{"formula": "Si", "sg": "Fd3̄m", "case": "Ta dopant on the Si lattice site at the Shockley partial with 30° between its line and Burgers vector, Burgers vector 1/6⟨112⟩, line along ⟨110⟩, glide plane (111), core structure: glide set, with its core atoms paired along the line, one defect per 15.4 Å of line", "xc": "r2SCAN", "nearest-neighbor distance of Ta at the dislocation core, charge state +1 [angstrom]": 2.47, "net atomic charge of Ta at the dislocation core from Löwdin population analysis, charge state +1 [e]": 0.42, "lowest-energy site to core center distance (q = +1) [angstrom]": 1.4, "ΔV/V (Voronoi) of its most favorable site in the clean core (q = +1) [%]": 1.1}